Calculated properties

| crystal | space group | system | theory | remark | result |
|---|---|---|---|---|---|
| rhombohedral WSi$_4$C$_5$ | No. 160 | P$_{\mathrm{C}}$ (site 1 of 5), 6.67% P | rev-vdW-DF2 | - | D(E) averaged from about 0.4 eV below to about 0.4 eV above E$_F$ 0.228 states/eV per atom |
| BaPdGe | P213 | (001) surface, 6.7 Å film | r2SCAN+D3(BJ) | - | vacuum work function 3.07 eV |
| orthorhombic Ca$_4$MgS$_5$ | No. 71 | - | LDA | doubtful: it includes the strain energy of another functional's geometry | ΔE$_f$ -2.16 eV/atom |
| Fe2Co4CGe2 | - | (101) film, about 12 Å thick ({111} on the underlying cubic axes), with Rh for the outermost Co | HSE | - | D(E) averaged from about 0.2 eV below to about 0.2 eV above E$_F$ 0.150 states/eV per atom; spin polarization near E$_F$ 75.05 %; maximum local spin moment 2.957 μB |
| orthorhombic SnGeTe$_3$ | No. 46 | - | MS-PBEl | doubtful: it includes the strain energy of another functional's geometry | ΔE$_f$ -0.09 eV/atom |
| monoclinic HfVO$_4$ | No. 12 | (100)-oriented surface, 6.0 Å film | r²SCAN | - | total magnetic moment per atom 0.17 μB per atom |
| orthorhombic Sr$_2$Pd$_3$P$_3$ | No. 71 | - | PET-OMat-S (machine-learned potential) | - | ΔE$_f$ -0.92 eV/atom |
| Ti4In | Immm | (010) surface, 7.8 Å film | r²SCAN | - | calculated band-gap energy 0.00 eV |